- ZnBaTe2O7 (space group Ama2): r2SCAN (remark: without LO-TO splitting) ω_max(Γ) 787 cm-1